DFT results

compound, symmetry, functional, remark, ΔH_mix relative to SiC (F-43m) and TaC (F-43m) [meV per atom]
Ta3SiC4, P-43m, BLYP, doubtful: it includes the strain energy of another functional's geometry, 255.9